DFT results

| crystal | case | theory | remark | result |
|---|---|---|---|---|
| an O vacancy near the interface of amorphous Al2O3 on amorphous In3GaZn2O8 | 1.4 Å into the amorphous Al2O3 from interface 2, at a site bonded to 3 Al | r²SCAN | one site in one model; a nearby site is lower; a lower state of another sort isn't counted; includes a wider rearrangement of the stack; not converged with the cell's size; a lower structure may be missing; the same calculation in HSE06 missed its lab check | U_eff (q = +1) -1.00 eV |
| O interstitial near the amorphous Al2O3/amorphous InGaZnO4 interface | d = 1.5 Å from interface 1 into a-InGaZnO4, bonding: 1 O (q = +2), 1 Al + 1 Ga (q = -2) | HISS | one site in one model; includes a wider rearrangement of the stack; not converged with the cell's size; its depth differs with its charge; the same calculation in HSE06 missed its lab check | U_eff (q = 0) 0.37 eV |
| (110) silicon with a SiO2 overlayer | Si dangling bond (backed by three Si, a centre of the Pb family) near the interface, 0.9 Å from interface 2 on the Si side | r²SCAN | one site in one model; the same calculation in HSE06 failed its lab check | U_eff (q = 0) 0.94 eV |
| an N vacancy near the interface of Al2O3 on Al0.25Ga0.75N(0001) | 4.0 Å into the Al0.25Ga0.75N from interface 1, the Ga face, (0001), of Al0.25Ga0.75N against Al2O3, at a site bonded to 2 Al + 2 Ga | TASK | one site in one model; the same calculation in HSE06 missed its lab check | U_eff (q = +2) -0.13 eV; U_eff (q = +1) 2.99 eV; U_eff (q = 0) 0.26 eV |
| N_O in amorphous In-Ga-Zn-O (In:Ga:Zn = 3:2:1) | O site, defect-free cell: d(O–Ga) = 1.87 Å, d(O–Zn) = 2.04, 2.09 Å, d(O–In) = 2.10 Å | HSE | a learned potential made the glass; not checked against measurements, and a related check on crystals missed; a single hole may be bound too weakly; one site in one model; includes a lasting rearrangement of the glass | correlation energy U including structural relaxation -0.15 eV |
| H_i close to the Ge(001)–GeO2 boundary | 1.7 Å from interface 1 in a-GeO2, bonded to 1 O for q = +1 and to 1 H for q = -1 | HISS | one site in one model; its rebonding leaves an atom further out short of a bond; the defect moves or rebonds away from this site; the H stays a proton, with its electrons on the stack's own atoms; its depth differs with its charge; the same calculation in HSE06 missed its lab check | U_eff (q = 0) -0.66 eV |
| nitrogen incorporated in place of oxygen in an amorphous In-Zn-O network (In-to-Zn ratio of 1 to 1) | first shell of the O site before the defect is introduced: Zn at 1.97 Å, In at 2.17, 2.17 and 2.22 Å | DD-PBE0 | a learned potential made the glass; not checked against measurements, and a related check on crystals missed; a single hole may be bound too weakly; one site in one model | correlation energy U including structural relaxation -0.30 eV |
| nitrogen incorporated in place of oxygen in an amorphous In-Zn-O network (In-to-Zn ratio of 5 to 1) | at an O site with original In–O bond lengths of 2.06, 2.13 and 2.24 Å | HSE06 (relaxed in HSE06) | a learned potential made the glass; not checked against measurements, and a related check on crystals missed; one site in one model; includes a lasting rearrangement of the glass | correlation energy U including structural relaxation -0.10 eV |
| V_O defect in the vicinity of the polar-face 4H-SiC/nitrided SiO2 interface | defect 5.5 Å deep in amorphous SiO2 from interface no. 1, nitridated SiO2 on the Si face of (0001) 4H-SiC, at a site bound to 2 Si | HSE | one site in one model; not converged with the cell's size; this method missed its lab check | U_eff (q = +1) -1.55 eV |
| low-density amorphous InGaZnO4 (mass density 4.75 g/cm³) containing an O_i defect | site forming a peroxide O–O dimer in charge state 0, first O bound to In (2.17 Å) and In (2.25 Å), second to Zn (2.09 Å) and In (2.16 Å) | HSE | a learned potential made the glass; not checked against measurements, and a related check on crystals missed; a single hole may be bound too weakly; one site in one model; includes a lasting rearrangement of the glass | correlation energy U including structural relaxation -1.03 eV |
| self-trapped holes (a peroxide at charge +2) in amorphous In-Ga-Zn oxide (In:Ga:Zn = 10:1:1) | on atoms within a few Å of an O site at the top of the valence band, originally bonded to In at 2.04 Å, In at 2.06 Å, In at 2.11 Å | HSE06 (relaxed in HSE06) | a learned potential made the glass; not checked against measurements, and a related check on crystals missed; one site in one model | correlation energy U including structural relaxation -0.89 eV |
| an N vacancy near the interface of SiO2 on Si3N4 | 4.6 Å into the amorphous Si3N4 from interface 1, at a site bonded to 3 Si | r²SCAN | one site in one model; not converged with the cell's size; the same calculation in HSE06 missed its lab check | U_eff (q = 0) 0.60 eV; U_eff (q = -2) 0.59 eV |
| O_i in a-In-Zn-O (In:Zn = 1:3) | at a site where it rests at charge 0 as a peroxide ion, with O bonded to Zn at 1.98 Å, In at 2.13 Å, and O bonded to Zn at 1.95 Å, Zn at 2.16 Å, Zn at 2.19 Å | DD-PBE0 | a learned potential made the glass; not checked against measurements, and a related check on crystals missed; a single hole may be bound too weakly; one site in one model | correlation energy U including structural relaxation -0.30 eV |
| O vacancy near the interface of HfO2/SiO2 on Si(001) | site bound to 2 Si in amorphous SiO2, 0.1 Å from interface 1, where SiO2 meets the upper (001) face of silicon | HISS | one site in one model; the same calculation in HSE06 missed its lab check | U_eff (q = -1) -1.61 eV |
| O interstitial in amorphous In-Ga-Zn-O (In:Ga:Zn = 2:1:1) | at a site where it rests at charge 0 as a peroxide ion, with O bonded to Ga at 1.87 Å, In at 2.22 Å, and O bonded to Zn at 2.12 Å, In at 2.13 Å, In at 2.50 Å | HSE06 (relaxed in HSE06) | a learned potential made the glass; not checked against measurements, and a related check on crystals missed; one site in one model; includes a lasting rearrangement of the glass | correlation energy U including structural relaxation -0.63 eV |
| N_O in amorphous In-Ga-Zn-O (In:Ga:Zn = 2:2:1) | O site, original bond lengths 1.84 Å (Ga), 2.02 Å (Zn), 2.09 Å (In) | HSE06 (relaxed in HSE06) | a learned potential made the glass; not checked against measurements, and a related check on crystals missed; one site in one model | correlation energy U including structural relaxation 0.59 eV |
| oxygen vacancy (V_O) close to the interface between amorphous HfO2 and amorphous InGaZnO4 | mixed Ga/Hf/Zn coordination (1/2/1), 0.8 Å inside a-HfO2 from interface 1 | TASK | one site in one model; a nearby site is lower; a lower state of another sort isn't counted; includes a wider rearrangement of the stack; not converged with the cell's size; a lower structure may be missing; the same calculation in HSE06 missed its lab check | U_eff (q = +1) -1.85 eV |
| H interstitial at the SiO2/Si0.5Ge0.5(001) interface (Si0.5Ge0.5 strained to Si) | interface 1, 8.4 Å into the Si0.5Ge0.5, charge-dependent bonding: 1 Ge + 1 Si (q = +1), 1 Si (q = -1) | HSE | one site in one model; this method missed its lab check | U_eff (q = 0) -0.57 eV |
| interstitial H near the interface of pseudomorphic Ge on Si(001) | 2.7 Å into the Si from interface 1, bonded to 1 Ge + 1 Si at charge +1, bonded to 1 Si at charge -1 | r²SCAN | one site in one model; its depth differs with its charge; the same calculation in HSE06 missed its lab check | U_eff (q = 0) -0.39 eV |
| oxygen vacancy (V_O) close to the interface between amorphous Al2O3 and amorphous InGa3Zn2O8 | z = 4.0 Å into a-InGa3Zn2O8 (z = 0 at interface 1), bonding neighbors: 2 Ga, 1 In | HISS | one site in one model; a nearby site is lower; a lower state of another sort isn't counted; not converged with the cell's size; a lower structure may be missing; the same calculation in HSE06 missed its lab check | U_eff (q = +1) -0.80 eV |
| O_i in a-Ga-Zn-O (Ga:Zn = 2:1) | site whose relaxed q = 0 state is a peroxy group, bonds in Å: first O to Ga 1.89 and Zn 2.22, second O to Ga 1.86 and Zn 2.05 | DD-PBE0 | a learned potential made the glass; not checked against measurements, and a related check on crystals missed; a single hole may be bound too weakly; one site in one model | correlation energy U including structural relaxation -0.69 eV |
| oxygen vacancy near the Al2O3/Si(001) interface | in a-Al2O3 at a distance of 1.4 Å from interface 1, where the upper Si(001) surface meets Al2O3, position coordinated to 2 Al and 1 Si | r²SCAN | one site in one model; a nearby site is lower; a lower state of another sort isn't counted; a lower structure may be missing; the same calculation in HSE06 missed its lab check | U_eff (q = +1) 0.67 eV |
| O interstitial in amorphous In-Ga-Zn-O (In:Ga:Zn = 3:1:2) | at a site where it rests at charge 0 as a peroxide ion, with O bonded to Zn at 2.02 Å, and O bonded to Zn at 1.93 Å, Ga at 1.98 Å, In at 2.39 Å | r²SCAN | a learned potential made the glass; not checked against measurements, and a related check on crystals missed; a single hole may be bound too weakly; one site in one model | correlation energy U including structural relaxation 0.24 eV |
| amorphous indium gallium oxide (In:Ga = 1:1) with self-trapped holes forming a peroxide defect of charge +2 | on atoms at most a few Å from an O site at the VB maximum, starting In–O bond distances 2.04/2.10/2.11 Å | HSE06 (relaxed in HSE06) | a learned potential made the glass; not checked against measurements, and a related check on crystals missed; one site in one model | correlation energy U including structural relaxation -0.20 eV |